thermal ALD cycle Rh(acac)(CO)2 / purge / O2 / purge for Rh on Rh(211), doses: 10 Pa for 2 s then 100 Pa for 10 s, with 5 s purges, acac: acetylacetonate
functional: a mean-field microkinetic model on RPBE//rev-vdW-DF2 (worse than guessing on published processes)
remark: this model missed its lab check; every site acts as a step edge in the model; the precursor already loosens a ligand as it lands; the model has no sink for the precursor's carbon, so any that stays limits growth; saturation is unsure, as dense layers rebuild the surface; self-limited growth, with solid C favoured
net Rh gain per ALD cycle at a substrate temperature of 100 °C: 0.32 atoms/nm²

thermal ALD of RhSi on Si-terminated MnP-type RhSi(011) (axes b < a < c) from Rh(acac)(CO)2, then Si3H8, doses: 10 Pa for 2 s then 100 Pa for 10 s, with 5 s purges, acac: acetylacetonate
functional: a mean-field microkinetic model on rev-vdW-DF2 (worse than guessing on published processes)
remark: this model missed its lab check; growth from the precursor alone may be false; the precursor already loosens a ligand as it lands; the model has no sink for the precursor's carbon, so any that stays limits growth; saturation is unsure, as dense layers rebuild the surface; no growth of RhSi, with solid SiO2 favoured; that may be false, as this functional puts deposition too far uphill
net Rh gain per ALD cycle at a substrate temperature of 200 °C: 0.00 atoms/nm²
net Si gain per ALD cycle at a substrate temperature of 200 °C: 0.00 atoms/nm²
net Rh gain per ALD cycle at a substrate temperature of 300 °C: 0.00 atoms/nm²
net Si gain per ALD cycle at a substrate temperature of 300 °C: 0.00 atoms/nm²